{"compound": "bare Si(100) slab with p(2×2) dimer buckling", "system": "surface Si atom (bonded to 3 Si, and to S of the adsorbate; 0.5 Å below the adsorbate-free surface's top heavy atom; one of 2 alike) beside adsorbed atomic S, coverage 0.85 per nm²", "method": "r2SCAN ΔSCF on r2SCAN+rVV10 geometries", "remark": "its lab check passed, but had no case like this", "Si 2p3/2 XPS binding energy referred to the vacuum level of the surface before adsorption and calibrated to a single measured peak [eV]": 104.40, "Si 2p3/2 binding energy shift relative to the substrate peak [eV]": 0.16, "Si 2p3/2 XPS shift due to initial-state effects, measured from the substrate's own peak [eV]": 0.11, "relaxation contribution to the Si 2p3/2 chemical shift with respect to the substrate peak [eV]": 0.05}
{"compound": "α-cristobalite SiO2(101) with 2.4 OSiMe3 and 2.4 OH per nm²", "system": "surface Si atom (bonded to O and 2 C, and to O of the adsorbate; 1.2 Å below the adsorbate-free surface's top heavy atom) beside reacted tBuCOOH (turned into C6H13O2 (with CH3 from the slab, on Si)), coverage 0.61 per nm²", "method": "HSE06 ΔSCF on r2SCAN+rVV10 geometries", "remark": "its lab check passed, but had no case like this; one of several forms of this termination; other products may be lower", "Si 2p3/2 XPS binding energy referred to the vacuum level of the surface before adsorption and calibrated to a single measured peak [eV]": 106.55, "Si 2p3/2 binding energy shift relative to the substrate peak [eV]": -1.32}